Calculated properties

compound; space group; case; method; ionization potential [eV]
Al4 As2 Ga1 Sb3; #8; (010) surface plane, 8.4 Å thick film; HISS+SOC; 5.58
In2 S1 Se1; #31; (110) surface plane, 3.8 Å thick film; GGA-PBEsol; 5.55
Bi2 Ge1 Se5 Sn1; #8; (010) surface plane, 11.6 Å thick film; rSCAN; 4.90
C3 Mg2; #12; (100) surface plane, 14.0 Å thick film; mBEEF; 4.23